Within r2SCAN, Ti2Mo2In (space group I4/mmm, no. 139) is found to have a r2SCAN logarithmically averaged phonon energy ħω_log of 18.1 meV, a r2SCAN London penetration depth λL in the clean limit of 70 nm, a ξ0 (clean limit, r2SCAN) of 661 nm and a r2SCAN-calculated λ × mean-squared phonon energy of 208 meV².
Within r2SCAN, Pr4TmPb3Ge (space group Cmc21, no. 36) is found to have a r2SCAN logarithmically averaged phonon energy ħω_log of 8.3 meV, a r2SCAN London penetration depth λL in the clean limit of 111 nm, a ξ0 (clean limit, r2SCAN) of 2143 nm and a λ⟨ω²⟩ of 45 meV².
Within r2SCAN, Ti3Nb2CN4 (space group P-3m1, no. 164) is found to have a r2SCAN logarithmically averaged phonon energy ħω_log of 31.5 meV, a r2SCAN London penetration depth λL in the clean limit of 65 nm, a ξ0 (clean limit, r2SCAN) of 135 nm, a relative spread of the superconducting gap Δk across the Fermi surface in r2SCAN of 55 % and a r2SCAN-calculated λ × mean-squared phonon energy of 817 meV².
ZrTiNb3In (space group P4mm, no. 99) was studied in r2SCAN, where its r2SCAN logarithmically averaged phonon energy ħω_log equals 13.4 meV, its r2SCAN London penetration depth λL in the clean limit equals 57 nm, its ξ_clean equals 22 nm, its relative spread of the superconducting gap Δk across the Fermi surface in r2SCAN equals 30 % and its r2SCAN-calculated λ × mean-squared phonon energy equals 292 meV².
NdBi2 (space group Cmce, no. 64) was studied in r2SCAN, where its r2SCAN logarithmically averaged phonon energy ħω_log equals 7.9 meV and its λ⟨ω²⟩ equals 31 meV².
HoRuB2 (space group Pnma, no. 62) was studied in r2SCAN, where its r2SCAN logarithmically averaged phonon energy ħω_log equals 24.9 meV, its r2SCAN London penetration depth λL in the clean limit equals 134 nm, its ξ0 (clean limit, r2SCAN) equals 5 nm, its relative spread of the superconducting gap Δk across the Fermi surface in r2SCAN equals 46 %, its r2SCAN-calculated λ × mean-squared phonon energy equals 1641 meV² and its μ₀H_c(0 K) equals 388 mT.